Simulation summary

At the LDA level, Mo2C (dimolybdenum carbide) in P-3m1, no. 164 shows a density of states within about 0.2 eV of the Fermi level of 0.487 states/eV per atom and a mean Fermi velocity of 6.236 10⁵ m/s.

According to r²SCAN+SOC, BaPt4Cd in F-43m (+1% biaxial strain in the (001) plane) has a density of states within about 0.2 eV of the Fermi level of 0.748 states/eV per atom, an energy relative to the unstrained cell of 1.891 meV/atom and a mean in-plane stress, positive in tension of 1.503 GPa.

At the MS0 level, ZrSc3As2 in P-4m2, no. 115 shows a density of states within about 0.2 eV of the Fermi level of 0.722 states/eV per atom.

According to r²SCAN+SOC, IrPtTiMg in F-43m, no. 216 has a density of states within about 0.2 eV of the Fermi level of 0.651 states/eV per atom and a mean Fermi velocity of 4.108 10⁵ m/s.

According to r²SCAN, ZnAu2Al3 in P4/mmm, no. 123 has a density of states within about 0.2 eV of the Fermi level of 0.260 states/eV per atom, a Drude plasma energy (mean over directions) of 7.836 eV, a Drude plasma energy (in the basal plane) of 9.132 eV, a Drude plasma energy (along c) of 4.176 eV, a resistivity times mean free path, ρλ (mean over directions) of 10.92 10⁻¹⁶ Ω m² and a resistivity times mean free path, ρλ (in the basal plane) of 8.165 10⁻¹⁶ Ω m².

At the optB88-vdW level, Co5Nb in P-62m, no. 189 shows a density of states within about 0.2 eV of the Fermi level of 1.121 states/eV per atom, a spin polarisation near the Fermi level of -21.93 % and a largest spin moment on one atom of 0.901 μB.

According to PBEsol, Au2W in Immm, no. 71 (remark: doubtful) has a density of states within about 0.2 eV of the Fermi level of 1.140 states/eV per atom and a mean Fermi velocity of 3.021 10⁵ m/s.

At the r²SCAN-L level, ZnPd3 in Pm-3m, no. 221 shows a density of states within about 0.2 eV of the Fermi level of 1.066 states/eV per atom and a mean Fermi velocity of 3.459 10⁵ m/s.

At the LDA level, Ga2CuPt in I-4m2, no. 119 shows a density of states within about 0.2 eV of the Fermi level of 0.233 states/eV per atom and a mean Fermi velocity of 8.022 10⁵ m/s.

At the r²SCAN+D3(BJ)-ATM level, LaRh2B2C in I4/mmm shows a density of states within about 0.2 eV of the Fermi level of 0.337 states/eV per atom.

At the HSE12s level, InZn2N in P63/mmc, no. 194 shows a density of states within about 0.2 eV of the Fermi level of 0.281 states/eV per atom.

According to PBEsol, Ge3Pb5 in R3m, no. 160 has a density of states within about 0.2 eV of the Fermi level of 0.241 states/eV per atom.

According to r²SCAN+rVV10+SOC, Al2In2N3Sb in Pmm2, no. 25 has a density of states within about 0.2 eV of the Fermi level of 0.166 states/eV per atom.

At the LDA level, WVS2Te2 in P3m1, no. 156 (with the lattice vectors of NbWS2Te2) shows a density of states within about 0.2 eV of the Fermi level of 0.427 states/eV per atom, a spin polarisation near the Fermi level of -50.59 % and a largest spin moment on one atom of 0.538 μB.

According to PBEsol, Mn3FeB2 in Fmm2, no. 42 has a density of states within about 0.2 eV of the Fermi level of 1.022 states/eV per atom.

According to r²SCAN+SOC, Zr2Si (dizirconium silicide) in I4/mcm, no. 140 has a density of states within about 0.2 eV of the Fermi level of 0.444 states/eV per atom.

According to rev-vdW-DF2, Ni2Pt in Cmcm, no. 63 has a density of states within about 0.2 eV of the Fermi level of 1.535 states/eV per atom, a spin polarisation near the Fermi level of -62.41 % and a largest spin moment on one atom of 0.710 μB.

According to PBEsol+SOC, PbRhMnTi in F-43m, no. 216 has a density of states within about 0.2 eV of the Fermi level of 0.443 states/eV per atom.

According to HSE06, ZnZr2Mg in P4/mmm, no. 123 has a density of states within about 0.2 eV of the Fermi level of 0.625 states/eV per atom, a shear modulus (Hill average) of 25.44 GPa, a Young's modulus (Hill average) of 69.38 GPa, an elastic constant C11 of 144.5 GPa, an elastic constant C12 of 34.50 GPa and an elastic constant C13 of 79.85 GPa.

At the LDA level, RuHf3N4 in Cmmm, no. 65 (with the lattice vectors of Hf3TiN4) shows a density of states within about 0.2 eV of the Fermi level of 0.580 states/eV per atom.

At the OFR2 level, AlAuNb in I4mm, no. 107 shows a density of states within about 0.2 eV of the Fermi level of 0.578 states/eV per atom, a mean Fermi velocity of 3.716 10⁵ m/s and an energy relative to the P63/mmc structure of -9.07 meV/atom.

According to TM, Ga2PtRh3 in P2/m, no. 10 (+2% biaxial strain parallel to (001)) has a density of states within about 0.2 eV of the Fermi level of 0.722 states/eV per atom.

At the HSE06 level, A15 IrMo3 (under uniaxial strain of -1% in the [111] direction) shows a density of states within about 0.2 eV of the Fermi level of 0.816 states/eV per atom, an energy relative to the unstrained cell of 1.275 meV/atom and a uniaxial stress, positive in tension of -2.658 GPa.

According to SG4, TiHf3C2N2 in P-6m2, no. 187 has a density of states within about 0.2 eV of the Fermi level of 0.303 states/eV per atom.